Simulation summary

According to r²SCAN+rVV10, SnPtS3Se in Cm has a heat of formation of -0.52 eV atom⁻¹.

According to SCAN+rVV10, VInSbF6 in P3 (remark: doubtful: it includes the strain energy of another functional's geometry) has a heat of formation of -2.48 eV atom⁻¹.